Simulation summary

crystal & symmetry & method & formation energy [eV per atom] \\
\hline
AlGa3Se4 & C2 & DFT-r2SCAN & -0.59 \\
tetragonal MgY$_{2}$Ag & No. 123 & DFT-PBEsol & -0.21 \\